Formula & Space group & Case & Method & Remark & Result \\
\hline
rutile TiO2 & - & Mo_Ti center, charge +1, spin 1/2, about Cs symmetry, nucleus: O with 1 Mo at 1.79 Å and 2 Ti at 2.15 Å, 1.79 Å from the atom with the most spin & PBEsol on HSE06 geometries & its structure isn't quite that of the measured centre & ¹⁷O Fermi contact term 2.65 MHz; electron–nuclear dipolar coupling constant T for ¹⁷O (A∥ = A_iso + 2T) 1.62 MHz; CQ(¹⁷O) 0.11 MHz; net spin within the atom's Voronoi cell -0.014 electrons \\
monoclinic ZrO2 & P21/c & N_O-La_Zr complex, charge -1, spin 1/2, on the O site with 4 Zr at a mean 2.21 Å, about C1 symmetry, nucleus: O with 3 Zr at 2.05 to 2.13 Å, 2.83 Å from the atom with the most spin & r2SCAN on HSE06 geometries & this charge is never the stable one; in a test radical the isotropic part was over 25% off the all-electron value & ¹⁷O Fermi contact term -4.47 MHz; electron–nuclear dipolar coupling constant T for ¹⁷O (A∥ = A_iso + 2T) -2.71 MHz \\